We ran r²SCAN on NaBiTe2 (space group Fd-3m) and found that its modulus of rigidity is 19 GPa and its Young's modulus of elasticity is 47 GPa.
We ran r²SCAN on HfMoN (space group P4/nmm) and found that its modulus of rigidity is 157 GPa and its Young's modulus of elasticity is 395 GPa.
When Th16Au17In15 (space group I-43m) is calculated with r²SCAN, the modulus of rigidity is 35 GPa and the Young's modulus of elasticity is 93 GPa.
When Na5(CN2)2 (space group C2/m) is calculated with r2SCAN+rVV10, the modulus of rigidity is 18 GPa and the Young's modulus of elasticity is 45 GPa.
When MnRhSb (space group P4/nmm) is calculated with r²SCAN, the modulus of rigidity is 31 GPa and the Young's modulus of elasticity is 83 GPa.
We ran r2SCAN+rVV10 on CaPbS2 (space group I41/amd) and found that its modulus of rigidity is 35 GPa and its Young's modulus of elasticity is 89 GPa.
When YTi5Pt5AuGe6 (space group Pmm2) is calculated with PBEsol, the modulus of rigidity is 58 GPa and the Young's modulus of elasticity is 153 GPa.
We ran r²SCAN on Sc5As2S (space group Pnma) and found that its modulus of rigidity is 53 GPa and its Young's modulus of elasticity is 134 GPa.
When BaNiSi (space group P213) is calculated with r²SCAN, the modulus of rigidity is 32 GPa and the Young's modulus of elasticity is 84 GPa.
When Ba6La3Cu6Ta3O25 (space group Cmmm) is calculated with r²SCAN, the modulus of rigidity is 82 GPa and the Young's modulus of elasticity is 208 GPa.
When TaPd2 (space group I4/mmm) is calculated with r²SCAN, the modulus of rigidity is 64 GPa and the Young's modulus of elasticity is 176 GPa.
When Li2ZnGeS4 (space group Pc) is calculated with r²SCAN, the modulus of rigidity is 22 GPa and the Young's modulus of elasticity is 57 GPa.
When KNdTeSe (space group R3m) is calculated with r2SCAN+rVV10, the modulus of rigidity is 22 GPa and the Young's modulus of elasticity is 54 GPa.
When CoRu3 (space group P63/mmc) is calculated with r²SCAN, the modulus of rigidity is 158 GPa and the Young's modulus of elasticity is 401 GPa.
We ran r²SCAN on EuAg15BeAl7B8O32 (space group P1) and found that its modulus of rigidity is 48 GPa and its Young's modulus of elasticity is 131 GPa.
We ran r2SCAN+D4 on yttrium sesquitelluride (space group R-3m) and found that its modulus of rigidity is 14 GPa and its Young's modulus of elasticity is 36 GPa.